Calculated properties

Within r2SCAN+U+rVV10, monoclinic KNaMn<sub>2</sub>Cl<sub>6</sub> (space group C2/c, No. 15) is found to have a volume of 28.1 A^3/atom.
Within r2SCAN, hexagonal aluminum diboride (AlB<sub>2</sub>) (space group P6/mmm, No. 191) is found to have a volume of 8.4 A^3/atom.